Computed values

With LAK on r2SCAN geometries, we obtain for an O atom (bonded to 2 In, 1 Ga and 1 Zn at 1.88 to 2.45 Å) in underdense amorphous InGaZnO4 of density 4.75 g/cm³ (defect-free quenched configuration #6) (remark: such values missed their lab check; a learned potential made the glass) a C_Q(¹⁷O) of -4.17 MHz.